Calculated properties

Crystal	Space group	System	Theory	Remark	Highest Γ-point phonon frequency [1/cm]
InPdPt	C2/m, #12	under +1.8% shear between [010] and [001]	r²SCAN	without LO-TO splitting	185
Ca2GeSe4Sn	P2/m, #10	-	B3LYP	without LO-TO splitting	209
Br2ClLu	P1, #1	-	rVV10	without LO-TO splitting	237
HfSe2Br2	C2/m	-	BEEF-vdW	without LO-TO splitting	305
CdF6Si	R-3, #148	-	HSE06	without LO-TO splitting	708
As4CdGe2Mg	I-4, #82	uniaxial strain ε = +1% along [100]	PET-OMat-S (machine-learned potential)	without LO-TO splitting	277
HfSn3S3Se5	P3m1	+1% uniaxial strain along [11-20]	r2SCAN+D3(BJ)	without LO-TO splitting	326
AlAuIrZr	F-43m, #216	-	PBEsol	without LO-TO splitting	235